Computed values

At the r2SCAN meta-GGA level, a defect pair of a substitutional Y impurity at the Al site and a vacant O site (Y_Al–Va_O) in sapphire (aluminum oxide) (total magnetic moment 1 μB for q = +3 and 0 μB for q = +2) (remark: one charge would lose its carrier to a band; such energies were too low in their lab check) shows an Eem for electron capture at q = +3 (vertical, if radiative) of 6.25 eV and a vertical photoionisation energy for hole release from charge state +3 of 0.90 eV.
According to DD-r2SCAN, a substitutional Ni impurity at the La site (Ni_La) in hexagonal lanthana in P-3m1, trigonal (total magnetic moment 4 μB for q = +1 and 3 μB for q = 0) (remark: the same atoms are lower as another defect; such values missed their lab check) has an Eem for electron capture at q = +1 (vertical, if radiative) of 3.59 eV and a vertical photoionization energy for electron emission from charge state 0 of 5.85 eV.